Simulation summary

* Mn-doped Σ17(410)[001] symmetric tilt grain boundary in fcc Cu, 1 solute atom per 0.79 nm²: r2SCAN (remark: this method missed its lab check) impurity segregation energy from substitutional solution in bulk copper, energetically most favourable site (negative if bound) -0.58 eV